Calculated properties

Compound & Symmetry & System & Functional & Remark & Result \\
\hline
a single Mg adatom at a B step (with a triangular microfacet) of Pd(111) & - & - & transition-state theory on PBEsol & the same calculation in r2SCAN+rVV10 missed its lab check on barriers; the program warned about an electronic state & per-path rate constant for adatom hopping on the terrace at 25 °C 1e+11 s⁻¹ \\
*SiBrCl → *SiCl + *Br on Mo5Si3(110) (Si-terminated) & - & - & optB88-vdW//rev-vdW-DF2 & the same calculation in rev-vdW-DF2 missed its lab check & forward activation barrier from the adsorbed reactant 0.60 eV \\
antipolar Pbca phase of Hf0.5Zr0.5O2 with 6.25% cation-site Y and 3.12% anion-site H substitution & - & unstressed, disorder represented by a single Hf15Zr15Y2O62H2 quasirandom cell & HSE06 on r2SCAN+rVV10 geometries & not checked against measurements & theoretical bandgap (counting any defect levels) 5.55 eV \\
SiHCl3* → SiCl3* + H* on Ni-precovered Ni/Si-terminated NiSi(111) (7.8 Ni/nm²) & - & in-plane cell area 1.16 nm² & harmonic transition-state theory on rev-vdW-DF2 & this method missed its lab check on clean surfaces' barriers; an adsorbed state may be short-lived; it may split as it lands; no saddle, as the path falls straight to the products; may be too fast, as any rise to the separated fragments isn't counted & log10(k_1/s⁻¹), forward step, T = 200 °C 11.4; log10(k_1/s⁻¹), forward step, T = 300 °C 11.6; log10(k_1/s⁻¹), forward step, T = 400 °C 11.7 \\
GaAl3P4 & P-43m & Ir on Al's site, an ordered alloy, with the pure elements as reservoirs & r2SCAN with HSE06 band edges & not checked against measurements & midgap formation energy 2.64 eV; most stable charge state with the Fermi level at midgap 0.00 e \\
α-cristobalite SiO2(101) surface with 4.9 single silanol groups/nm² & - & reaction O-SiH2I* + H2O2 → O-SiHI(OH)* + H2O (oxidant's insertion; following O-H* + SiH2I2 → O-SiH2I* + HI; the grafted Si is bonded to one O of the surface), in-plane supercell area of 1.63 nm² & transition-state theory on RPBE//r2SCAN+rVV10 & not checked against measurements; a lower path may exist; other bonds change too & log10 of the number of barrier crossings per second per free site from the gas at 1 Torr and 100 °C -4.4; log10 of the number of barrier crossings per second per free site from the gas at 1 Torr and 200 °C -3.3; log10 of the number of barrier crossings per second per free site from the gas at 1 Torr and 300 °C -2.5; log10 of the number of barrier crossings per second per free site from the gas at 1 Torr and 400 °C -2.0; log10 surface reaction rate constant (s⁻¹, from the adsorbed state, 100 °C) 5.1 \\
Hacac (enol) on bare NiO(100) & - & associative (non-dissociative) adsorption at 0.73 nm⁻² & HSE06-D3//r2SCAN+rVV10 & not checked against measurements; no Hubbard U & E_ads (negative for stable adsorption) -1.08 eV \\
decomposition of adsorbed SiH3N(CH3)2 to adsorbed N(CH3)2 and adsorbed SiH3 on Si/Ti-terminated Ti5Si3(0001) & - & - & harmonic transition-state theory on RPBE//rev-vdW-DF2 & the program warned about an electronic state; it probably has a faster way to split & log10(k_1/s⁻¹), forward step, T = 200 °C 6.5; log10(k_1/s⁻¹), forward step, T = 300 °C 7.7; log10(k_1/s⁻¹), forward step, T = 400 °C 8.5; base-10 logarithm of the per-site reverse rate constant in s⁻¹ at 300 °C and unit coverages 5.4; base-10 logarithm of the reactive sticking coefficient at 300 °C 0.0 \\
H at the fcc Cu Σ7(111) twist grain boundary & - & 1.16 nm² per solute atom & GGA-PBEsol & only its sign in r2SCAN was checked against measurements & Rice-Wang change in cleavage work per impurity atom (negative when embrittling), impurity at its minimum-energy site on either cleaved surface -0.52 eV \\
monoclinic (P21/c) ZrO2 with uncompensated vacancies on 3.12% of the O sites & - & clamped to the polar phase's (001) plane at +2% biaxial strain, in its own lowest orientation, Zr32O62 cell & r2SCAN+rVV10 & not checked against measurements & energy relative to the polar orthorhombic Pca2_1 film -56.4 meV per formula unit \\
α-gallium nitride & - & Fe_Ga–P_N complex, 0 charge state, C_3v configuration & r²SCAN & - & average distance between the defect P atom and 3 neighboring Ga atoms 2.211 Å; net integrated spin magnetization 5 μB \\
Rh(cod)(Cp)* + O* → Rh(cyclo[CCH2CH2CHCHCH2CH2CH])(Cp)* + OH* on Rh(100) & - & cod: 1,5-cyclooctadiene & harmonic transition-state theory on optB88-vdW//rev-vdW-DF2 & the same calculation in rev-vdW-DF2 missed its lab check on barriers & log10 of the forward rate coefficient in s⁻¹ per surface site at 200 °C, for unit coverages of the reactants -0.8; log10 of the forward rate coefficient in s⁻¹ per surface site at 300 °C, for unit coverages of the reactants 1.5; log10 of the forward rate coefficient in s⁻¹ per surface site at 400 °C, for unit coverages of the reactants 3.2 \\
InAlP2 & P-4m2 & interstitial W & r²SCAN & the spin is unsure; a lower state may be missing & μ_W in the PAW sphere at defect charge state q = +3 1.62 μB; μ_W in the PAW sphere at defect charge state q = +2 1.42 μB; μ_W in the PAW sphere at defect charge state q = +1 0.70 μB \\
RuCp2 adsorbed on AlN(0001), with three F for every four top Al atoms & - & associative (non-dissociative) adsorption at 1.00 nm⁻² & HSE06-D3//r2SCAN+rVV10 & not checked against measurements; the slab has an unscreened polarization field; a bond of the surface opens & E_ads (negative for stable adsorption) -2.09 eV \\
sapphire (alumina) & - & La_Al–O_i complex, charge 0, atom: O with 1 O at 1.44 Å, 1 Al at 1.73 Å and 1 La at 2.37 Å, part of the defect & r2SCAN ΔSCF & such values missed their lab check & E_B(O 1s) − E_B(O 1s, perfect crystal) 0.79 eV; initial-state component of the oxygen 1s XPS chemical shift, referenced to the defect-free host 0.93 eV; final-state term of the O 1s CLS (referenced to the defect-free bulk) -0.14 eV \\
amorphous SiBCN containing 8 atomic percent hydrogen (modeled as Si28B24N54C8H10) & - & reaction Si-C + CH3OH → Si-OCH3 + H-C of one molecule with one Si-C bond, 3-bond average, typical sites & r2SCAN+rVV10 & barely checked against measurements; the glass is a bond-switching model; this glass's gap and easiest reactions may be those of defects; probably about 0.2 eV too low, to judge by coupled cluster on molecules; many such bonds gave no path; at some sites the attacked bond doesn't fully break & transition-state energy relative to the gas-phase molecule and pristine glass 3.77 eV \\
zinc-blende gallium phosphide & F-43m & P_Ga, charge -1, spin 1/2, about C3v symmetry, nucleus: P with 1 P at 2.29 Å and 3 Ga at 2.35 to 2.36 Å, 2.29 Å from the atom with the most spin, mean of 3 alike & DD-PBE0 on HSE06 geometries & - & N↑ − N↓ in the atom's Voronoi cell 0.127 electrons \\
substrate-free Hf0.5Zr0.5O2 film with a thickness of 6 cation layers, cut parallel to the (100) plane of the polar Pca21 crystal & - & polar axis c, alternating Hf and Zr cation planes, 1×2 surface supercell, unpassivated, 1 Be_Hf + 1 V_O per 51 Å² cell, dopants in the middle layers & r2SCAN+rVV10 & not checked against measurements; the doped film is only metastable; includes a rearrangement of a face & solution energy per beryllium atom from wurtzite BeO, releasing monoclinic HfO2 3.302 eV per Be \\
interstitial Si inside the layer in free-standing monolayer MoSi2N4 & - & - & dielectric-dependent range-separated hybrid r2SCAN & the same atoms are lower as another defect; a charge is only barely stable; such values missed their lab check & charge-state transition level (0/-) referenced to the VBM 2.73 eV; charge-state transition level (0/-) under the CBM 0.12 eV; position of the 0/-1 defect transition level relative to E_vac -3.30 eV \\
dissociation step Mo(NH2)(PF3)3(ad) → Mo(PF3)3(ad) + NH2(ad) on β-Mo2N(001) with mixed Mo/N termination & - & - & harmonic transition-state theory on rev-vdW-DF2 & this method missed its lab check on barriers & log10(k_1/s⁻¹), forward step, T = 200 °C 2.5; log10(k_1/s⁻¹), forward step, T = 300 °C 4.4; log10(k_1/s⁻¹), forward step, T = 400 °C 5.8; base-10 logarithm of the per-site reverse rate constant in s⁻¹ at 300 °C and unit coverages 9.6 \\
Ir(CH2CHCH) adsorbed on Si-terminated IrSi(011) (axes b < a < c) precovered with 2.5 Cl per nm² & - & in-plane cell area 1.57 nm² & rev-vdW-DF2 & this method missed its lab check on clean surfaces & formation energy relative to Ir(s), CH4(g) and H2(g) 3.15 eV; shift in adsorption energy vs. the clean surface (positive if weaker) -0.08 eV \\
gas-phase dissociation BBr3(NHMe2) → BBr2(NHMe2) + Br & - & - & ωB97M-V//ωB97X-D3(BJ) & not checked against measurements & bond dissociation energy (BDE) at 0 K 4.17 eV \\
periodic bulk crystal of MgF2 & P42/mnm & etch reaction MgF2(s) + Htfac(g) → MgF(tfac)(g) + HF(g) (tfac = trifluoroacetylacetonate) & ωB97M-V//r2SCAN+rVV10 & only r2SCAN+rVV10 has a lab check's verdict & overall energy of reaction per atom etched 3.29 eV \\
boron nitride & F-43m & Be_B–H_i complex, charge -1, spin 1/2, about C3v symmetry, nucleus: N with 3 B at 1.52 Å and 1 Be at 1.64 Å, 3.13 Å from the atom with the most spin & HSE & this charge is never the stable one & ¹⁴N HFC principal value A_ii (lowest in magnitude) 8.04 MHz; ¹⁴N A-tensor eigenvalue of intermediate magnitude 8.04 MHz; largest-magnitude principal value of the ¹⁴N hyperfine tensor 9.89 MHz; core-polarization contribution to the ¹⁴N isotropic hyperfine coupling constant -0.34 MHz \\
a-Ti60B15N25 & - & rapidly cooled from the melt, vibrations excluded & r2SCAN + Kubo-Greenwood on PBEsol geometries & this method missed its lab check on glasses; some light atoms bonded to each other; a learned potential made the glass & zero-temperature resistivity 233 micro-ohm cm \\
In-site-doped InAs (F-43m) with 5.6×10²⁰ Sc atoms per cm³ (3.12% of that sublattice) & - & periodic impurity array (q = 0), undoped r2SCAN+rVV10 latt. params., w/o SOC & HSE06 on r2SCAN geometries & this method missed its lab check & theoretical bandgap shift upon doping, measured between the host-like band edges 0.167 eV \\
the second transition state in the aqueous oxidation of the Ge-Ge bond of Ge(GeH3)2(OH)-GeH3 (a cluster model of germanium) by peracetic acid with HF & - & 3 further explicit waters, etchant at 1 mol/L, its parts already together, multistep oxidation; at this point: 2 Ge-O bonds form, Ge-Ge breaks and O-O breaks & ωB97M-V/SMD//B3LYP-D4 & probably too high, as this functional overestimates saddles with a long O-O bond & Ge-Ge WBO (bond to leaving group) 0.69; IAO charge on the central Ge atom 0.52 e; IAO atomic charge on the departing Ge atom 0.35 e; Wiberg bond index of the forming Ge–O bond 0.07 \\
N3 Nb4 & I4/mmm & bound O–vacancy pair, with the vacancy on the N site,, minimum-energy V_N site, O neighbors: 6 Nb & RPBE on rescaled r2SCAN geometries & not checked against measurements; the lowest interstitial has a host atom off its site, which may take a high barrier to reach; in the undisturbed crystal it would dissolve less, bind to vacancies more strongly and perhaps move faster & ZPE-uncorrected E_bind(O_i–vacancy) with attraction taken as positive 1.06 eV; vacancy trap binding energy for the oxygen interstitial (attraction positive, r2SCAN ZPVE included) 1.05 eV \\
SiO2/GaN(1-100) & - & Si atom (bonded to 3 O at 1.58 to 1.71 Å and 1 N at 1.82 Å; 2.7 Å from the defect's centre; 0.9 Å into the amorphous SiO2 from the interface) at an O vacancy (charge +2; 1.4 Å into the amorphous SiO2 from the interface) in a stack & HSE & one small model of the interface & ground-state IAO charge of Si 1.72 e \\
titanium disilicide & Cmcm & diffusion of interstitial Br, minimum-energy state with Br replacing and expelling an Si atom, at the highest saddle for diffusion within the (010) plane, 8 Si and 2 Ti around Br, displaced host Si & r²SCAN & rough, from a coarse k-mesh & defect relaxation volume 34.9 Å³ \\
Mo & Im-3m & Sb migration by the vacancy mechanism, on Mo's site, paired with a vacancy of Mo & PBEsol on r2SCAN geometries & not checked against measurements & migration barrier in all three dimensions 1.74 eV; maximum saddle-point energy of the dopant-moving jumps, with the lowest dopant–vacancy pair as zero 0.56 eV; impurity–vacancy binding energy (positive if attractive) 0.63 eV \\
Ge–H bond scission by NH2O⁻(aq) in the Ge(GeH3)3-H cluster model of germanium & - & microsolvated by 3 additional H2O, c(etchant) = 1 mol/L, direct path without an adduct & ωB97M-V/C-PCM//B3LYP-D4 & this method missed its lab check; ωB97M-V's barriers for Ge and SiGe are far above those from measured etch rates & ΔG‡(25 °C, largest rise from reactants or any earlier minimum) 124.0 kJ mol⁻¹; log10 k (Eyring, per bond, k in s⁻¹, 25 °C, 1 M etchant) -8.9 \\